Simulation summary

Task: estimate the GGA-PBEsol result for a slab cut parallel to the (100) plane of V₄N₃ (roughly 8 Å in thickness, outermost V sites occupied by Fe).
Answer: ⟨dNN⟩ 1.945 angstrom, vertical distance between the top and bottom atoms 6.300 angstrom and substituent–host nearest-neighbor distance in the film 1.918 angstrom

Q: What does HSE06 hybrid DFT give for GaP(001) surface (space group #136) (7.7 Å slab)?
A: The ⟨dNN⟩ is 2.311 angstrom, the slab thickness between the outermost nuclei is 6.145 angstrom and the shortest interatomic distance d_min is 2.294 angstrom.

Task: estimate the GGA-PBEsol result for CoRh₄Ir₅(110) surface (space group #123) (7.6 Å slab).
Answer: ⟨dNN⟩ 2.575 angstrom, slab thickness between the outermost nuclei 5.614 angstrom and shortest interatomic distance d_min 2.470 angstrom

Q: What does r2SCAN meta-GGA give for In₅Zr₄Sc(110) surface (space group #123) (8.8 Å slab)?
A: The ⟨dNN⟩ is 3.099 angstrom, the slab thickness between the outermost nuclei is 6.861 angstrom and the shortest interatomic distance d_min is 3.058 angstrom.

Q: What does HSE06 hybrid DFT give for AlInAsSb(110) surface (space group #31) (3.7 Å slab)?
A: The ⟨dNN⟩ is 2.511 angstrom, the slab thickness between the outermost nuclei is 2.082 angstrom and the shortest interatomic distance d_min is 2.412 angstrom.

Task: estimate the GGA-PBEsol result for a slab cut parallel to the (100) plane of AgNbHf (roughly 8 Å in thickness, outermost Ag sites occupied by Cu).
Answer: ⟨dNN⟩ 2.724 angstrom, vertical distance between the top and bottom atoms 6.471 angstrom and substituent–host nearest-neighbor distance in the film 2.652 angstrom

Task: estimate the GGA-PBEsol result for a slab cut parallel to the (101̄0) plane of BaO (roughly 8 Å in thickness, outermost Ba sites occupied by Sr).
Answer: ⟨dNN⟩ 2.452 angstrom, vertical distance between the top and bottom atoms 4.791 angstrom and substituent–host nearest-neighbor distance in the film 2.425 angstrom

Q: What does r2SCAN meta-GGA give for the (001) surface of Ir2Co (space group I4/mmm) (10.9 Å film)?
A: The ⟨dNN⟩ is 2.577 angstrom, the slab thickness between the outermost nuclei is 8.997 angstrom and the shortest interatomic distance d_min is 2.533 angstrom.